When the protolytic elimination of HI from TaHI$_{4}$ + H$_{2}$ to form TaH$_{2}$I$_{3}$ in the gas phase is calculated with ωB97M-V//ωB97X-D3(BJ) (remark: this method missed its lab check on transition metals' reaction enthalpies), the reaction enthalpy at 298 K is 113.1 kJ/mol, the Gibbs energy of reaction at 100 °C and 1 bar is 99.6 kJ/mol, the Gibbs energy of reaction at 200 °C and 1 bar is 95.7 kJ/mol, the Gibbs energy of reaction at 300 °C and 1 bar is 91.9 kJ/mol and the Gibbs energy of reaction at 400 °C and 1 bar is 88.1 kJ/mol. When the aqueous cleavage of the Si-N bond of SiCl(OH)2-NHSiH3 (a cluster model of nitride with leftover Cl) by water (helped by NH3) (3 further explicit waters, etchant at 1 mol/L, associative path) is calculated with ωB97M-V/C-PCM//B3LYP-D4 (remark: this method missed its lab check), the Gibbs energy of the reactant complex relative to the separated reactants (25 °C) is 16.4 kJ/mol, the Gibbs energy of the first transition state relative to the separated reactants (Si-O forms and 2 H transfers, 25 °C) is 56.9 kJ/mol, the Gibbs energy of the first intermediate relative to the separated reactants (adduct, 25 °C) is 5.5 kJ/mol, the Gibbs energy of the second transition state relative to the separated reactants (H transfer, 25 °C) is 65.4 kJ/mol, the Gibbs energy of the second intermediate relative to the separated reactants (adduct, 25 °C) is -7.3 kJ/mol and the Gibbs energy of the third transition state relative to the separated reactants (Si-N breaks and H transfer, 25 °C) is 14.1 kJ/mol. When a vanadium atom occupying an Y lattice site in cubic Y$_{2}$O$_{3}$ (Ia-3, #206) (charge -1, spin 3/2, on the Y site with 6 O at a mean 2.28 Å, about S6 symmetry) is calculated with DD-PBE0 on HSE06 geometries, the net spin on all the O atoms is 0.21 electrons, the net spin on all the V atoms is 2.77 electrons and the net spin on all the Y atoms is 0.02 electrons. When the ligand transfer F* + Hhfac → hfac* + HF, which hands hfac to a top Zr atom (originally bonded to 6 F) on β-ZrF$_{4}$ (-111) facet (1.80 nm² cell) is calculated with r2SCAN+rVV10, the Bader charge of the reacting Zr atom at the transition state is 2.90 e, the Bader charge of the reacting F atom at the transition state is -0.73 e and the Bader charge of the reacting H atom at the transition state is 0.73 e.